We ran AFQMC on zincblende magnesium selenide and found that its cohesive energy (E_coh) is 3.585 eV per atom. In the lab, MgSe (phase not stated) shows a cohesive energy of 662 kJ/mol (heats of formation).
We ran AFQMC on Li3Al2GaO6 (space group Cm) and found that its cohesive energy (E_coh) is 5.127 eV per atom.
We ran AFQMC on Sb2TeSeBr2 (space group Pm) and found that its cohesive energy (E_coh) is 2.643 eV per atom.
We ran AFQMC on Al2Si2SO5 (space group Cm) and found that its cohesive energy (E_coh) is 5.929 eV per atom.
We ran AFQMC on γ-Si3N4 (space group Fd-3m) and found that its cohesive energy (E_coh) is 5.963 eV per atom. In experiments on Si3N4 (α, P31c), the cohesive energy is 3993.2 kJ/mol.
When Sr2NH (space group P-3m1) is calculated with AFQMC, the cohesive energy (E_coh) is 3.272 eV per atom.
When CuAgAl2O4 (space group P2/m) is calculated with AFQMC, the cohesive energy (E_coh) is 5.314 eV per atom.
When PNF2 (space group Cmc21) is calculated with AFQMC, the cohesive energy (E_coh) is 4.384 eV per atom.
When BaSrSbCl (space group R3m) is calculated with AFQMC, the cohesive energy (E_coh) is 3.748 eV per atom.
When KBaHgSb (space group F-43m) is calculated with AFQMC, the cohesive energy (E_coh) is 2.276 eV per atom.
We ran AFQMC on CuBSSe (space group I212121) and found that its cohesive energy (E_coh) is 4.182 eV per atom.